Simulation summary

Crystal & Space group & Theory & Formation energy referenced to the Immm phases of Zr$_{3}$C and Hf$_{3}$C [meV per atom] \\
\hline
CHf$_{2}$Zr & C2/m & RPA@r²SCAN & 6.652 \\